crystal, case, functional, remark, "lowest segregation energy, referenced to a substitutional site in bulk Rh (negative values favour segregation) [eV]"
Ag at the Rh(111)/TaN(0001) coincidence interface with Ta-terminated WC-type TaN, "one impurity atom per 1.00 nm², near-coincidence match of 16:13 surface cells, in-plane rotation 13.9°, misfit accommodated by straining TaN 1.5% and 1.5%", PBEsol, "not checked against measurements; an idealized interface, with no sites tried inside the TaN", -0.34
nickel at the Σ7 (321)[-111] symmetric tilt grain boundary in fcc rhodium, one solute per 0.81 nm² of boundary area, RPBE, the same calculation in r2SCAN missed its lab check, -0.24